First-principles data

SiH2I2* scission to SiH2I* + I* on Si-terminated IrSi (011) (axis convention b < a < c) precovered by 7.6 Si nm⁻², slab area 1.57 × 10⁻¹⁴ cm² per cell | optB88-vdW//rev-vdW-DF2 (remark: not checked against measurements; the surface itself rearranges) | reaction energy with each species adsorbed separately -1.11 eV